DFT results

P-AuBr (001)/B3 AlSb (110) interface; r2SCAN+rVV10; work per unit area to separate the interface into two free surfaces: 0.48 J m-2; closest atomic contact across the interface: 2.45 Å; interface dipole (ID): -0.25 eV
aluminum substituted for gallium or indium at the interface between In<sub>0.5</sub>Ga<sub>0.5</sub>P and the GaAs(001) substrate, 0.78×10¹⁴ per cm²; r2SCAN meta-GGA; energy of segregation to the interface from within GaAs: -0.10 eV; energy of segregation to the interface from within In<sub>0.5</sub>Ga<sub>0.5</sub>P: 0.07 eV; shift of the VBO and CBO (In<sub>0.5</sub>Ga<sub>0.5</sub>P − GaAs): -0.01 eV